r²SCAN predicts that A15 V3Ga (spin-paired calculation) (remark: doubtful: it includes the strain energy of another functional's geometry) has a ΔE with respect to the FM-initialized state of 11.60 meV per V atom. r²SCAN gives trigonal Pt1 S3 Se1 V1 (P3m1, No. 156) (spin-paired calculation) (remark: doubtful: it includes the strain energy of another functional's geometry) a ΔE with respect to the FM-initialized state of 255.7 meV per V atom. DFT-LDA predicts that monoclinic O7 Si2 V1 Zr1 (C2, No. 5) (spin-paired calculation) (remark: doubtful: it includes the strain energy of another functional's geometry) has a ΔE with respect to the FM-initialized state of 590.3 meV per V atom. rVV10 predicts that rhombohedral Pt2 S6 V1 (R-3, No. 148) (magnetic moments reversed on every other (10-10) plane) (remark: doubtful: the cells may differ in a second way, such as a distortion that only some of them made, so their differences needn't come from the stated change) has a ΔE with respect to the FM-initialized state of 16.89 meV per V atom. r²SCAN predicts that monoclinic Hf1 Te6 V1 Zr1 (Cm, No. 8) (spin-paired calculation) (remark: doubtful: it includes the strain energy of another functional's geometry) has a ΔE with respect to the FM-initialized state of 520.5 meV per V atom. HSEsol gives stibivanite (Sb2VO5) (C2/c, No. 15) (magnetic moments reversed on every other (001) plane) (remark: doubtful: it includes the strain energy of another functional's geometry) a ΔE with respect to the FM-initialized state of -8.24 meV per V atom. r²SCAN predicts that cubic Cd1 F6 V1 (Fm-3m, No. 225) (spin-paired calculation) (remark: doubtful: it includes the strain energy of another functional's geometry) has a ΔE with respect to the FM-initialized state of 388.5 meV per V atom. DFT-LDA predicts that SrBaHfVO6 (F-43m) (no spin) (remark: doubtful: it includes the strain energy of another functional's geometry) has a ΔE with respect to the FM-initialized state of -12.49 meV per V atom. DFT-LDA gives cubic Br6 Cs2 K1 V1 (Fm-3m, No. 225) (spin-paired calculation) (remark: doubtful: it includes the strain energy of another functional's geometry) a ΔE with respect to the FM-initialized state of 699.7 meV per V atom. TM predicts that trigonal S7 Te1 V1 W3 (P3m1, No. 156) (spin-paired calculation) (remark: doubtful: it includes the strain energy of another functional's geometry) has a ΔE with respect to the FM-initialized state of 69.15 meV per V atom. AM05 predicts that VNbTaO6 (P42nm) (spins alternating (001) planes) (remark: doubtful: it includes the strain energy of another functional's geometry) has a ΔE with respect to the FM-initialized state of -12.04 meV per V atom. MS-PBEl predicts that VSe2 (P-3m1) (spins alternating (0001) planes) (remark: doubtful: it includes the strain energy of another functional's geometry) has a ΔE with respect to the FM-initialized state of 3.63 meV per V atom. r²SCAN gives WVS2Te2 (P-6m2) (no spin) (remark: doubtful: it includes the strain energy of another functional's geometry) a ΔE with respect to the FM-initialized state of 136.3 meV per V atom. r²SCAN predicts that monoclinic F6 In2 V1 (C2/m, No. 12) (magnetic moments reversed on every other (110) plane) (remark: doubtful: it includes the strain energy of another functional's geometry) has a ΔE with respect to the FM-initialized state of -42.24 meV per V atom. optB88-vdW gives rhombohedral F6 Sr1 V1 (R-3m, No. 166) (magnetic moments reversed on every other (10-10) plane) (remark: doubtful: it includes the strain energy of another functional's geometry) a ΔE with respect to the FM-initialized state of -0.85 meV per V atom. DFT-LDA predicts that MgVO3 (R-3) (no spin) (remark: doubtful: it includes the strain energy of another functional's geometry) has a ΔE with respect to the FM-initialized state of 70.13 meV per V atom. HISS predicts that rhombohedral Mg1 N2 V1 (R-3m, No. 166) (magnetic moments reversed on every other (11-20) plane) (remark: doubtful: it includes the strain energy of another functional's geometry) has a ΔE with respect to the FM-initialized state of 68.01 meV per V atom. rev-vdW-DF2 predicts that orthorhombic Se5 V1 (Cmcm, No. 63) (spin-paired calculation) has a ΔE with respect to the FM-initialized state of 60.05 meV per V atom. HSE predicts that Sr2VNbO6 (C2/m) (spins alternating (001) planes) (remark: doubtful: it includes the strain energy of another functional's geometry) has a ΔE with respect to the FM-initialized state of -138.9 meV per V atom.